Calculated properties

- θ-TaN(0001) terminated by a full layer of NH at the sites of the next N layer, reaction N-H* + SiMe3(NMe2) → N-SiMe3* + HNMe2 (first ligand exchange), 0.89 nm² cell: r2SCAN+rVV10 (remark: its electronic state is in doubt) Bader charge of the reacting H atom at the transition state 0.48 e, Bader charge of the reacting Si atom at the transition state 2.81 e